Simulation summary

Formula & Symmetry & Case & Theory & Remark & Result \\
\hline
thallium arsenic selenide (Tl$_3$AsSe$_3$) & R3m & - & r²SCAN+rVV10 & - & bulk elastic modulus 25 GPa \\
Ru$_2$AlGe & P4/mmm & Ru-99 Mossbauer data & r2SCAN meta-GGA & - & Ru isomer shift relative to Ru metal -0.53 mm/s; Ru quadrupole coupling constant -0.08 mm/s; zz component of the Ru electric-field-gradient tensor in its principal axis system -1.07 ×10²¹ V/m²; asymmetry parameter of the electric field gradient at Ru 0.00 \\
MnSn2S3 & Pnma & - & r²SCAN+rVV10 & - & m*$_h$,b 0.18 mₑ; a-axis hole mass m$_h$,a 0.25 mₑ; hole mass parallel to the c-axis 3.0 mₑ \\
Ba$_3$AsP & P2$_1$/c & - & r²SCAN + spin-orbit coupling & - & spin-orbit-induced spin splitting in the valence band 0.00 meV; valence-band spin-splitting strength α$_v$ 0.00 eV Å; spin-splitting energy ΔE (CB) 0.00 meV; spin-splitting coefficient α for conduction electrons 0.00 eV Å \\
MgRu$_2$Sb & Fm$\bar{3}$m & - & r2SCAN meta-GGA & - & E$_{form}$ -0.23 eV per atom \\
RuBiSb & P21/c & - & r2SCAN meta-GGA & - & ratio of bulk modulus to shear modulus 1.52; P-wave velocity V$_P$ 4.50 km/s; shear wave velocity 2.66 km/s; mean sound velocity v$_m$ 2.95 km/s; T$_D$ 310 K; minimum lattice thermal conductivity 0.68 W/m-K \\
NiPtCuIn & F$\bar{4}$3m & - & r2SCAN meta-GGA & elastically unstable & D$_{calc}$ 12.5 g/cc \\
Ca5AgCl12 & C2/m & - & r²SCAN+rVV10 & - & θ$_{CW}$ 1.2 K \\
Cs$_2$AgCl$_2$F$_2$ & Cmce & - & r²SCAN+rVV10 & - & hole mass parallel to the c-axis 3.6 mₑ; m*$_h$,b 4.0 mₑ \\
La$_2$CuZn$_7$ & P$\bar{4}$m2 & - & r2SCAN meta-GGA & - & D$_{calc}$ 6.97 g/cc \\
Y$_4$NiCr$_3$O$_{12}$ & P$\bar{1}$ & - & r²SCAN+U shifted to the HSE06 gap & - & long-wavelength refractive index 2.24; ion-clamped dielectric constant 5.01; refractive index at 589 nm 2.17; optical anisotropy Δn in the long-wavelength limit 0.189; birefringence Δn at 589 nm 0.384; direct absorption onset at α = 1 μm⁻¹ 1.59 eV \\
Ti3NbAl3 & P63/m & - & r2SCAN meta-GGA & - & bulk elastic modulus 131 GPa \\
Cs$_2$NiCrS$_4$ & Fddd & - & r²SCAN+rVV10 & - & average net Bader charge per Cs atom 0.82 e; average net Bader charge per Ni atom 0.48 e; average net Bader charge per Cr atom 1.28 e; average net Bader charge per S atom -0.85 e \\
Sc$_4$MgC$_2$Te & P$\bar{6}$m2 & - & r2SCAN meta-GGA & - & intraband plasma frequency 2.58 eV; rms band velocity at the Fermi level 3.91 ×10⁵ m/s; bulk resistivity × electron mean free path 34.0 ×10⁻¹⁶ Ω m²; lowest plasma frequency ω$_p$ 0.41 eV; Drude plasma energy (maximum over directions) 3.15 eV; ρλ along the most favorable axis 23.1 ×10⁻¹⁶ Ω m² \\
Y$_6$SeS$_5$ & C2/m & - & r2SCAN meta-GGA & metallic, and in good metals electrons carry most of the heat & ratio of bulk modulus to shear modulus 2.03; P-wave velocity V$_P$ 5.60 km/s; shear wave velocity 3.05 km/s; mean sound velocity v$_m$ 3.41 km/s; T$_D$ 364 K; minimum lattice thermal conductivity 0.84 W/m-K \\
Tb7RhBr12 & R-3 & - & r²SCAN+rVV10 & - & zz component of the Rh electric-field-gradient tensor in its principal axis system 1.13 ×10²¹ V/m²; asymmetry parameter of the electric field gradient at Rh 0.00 \\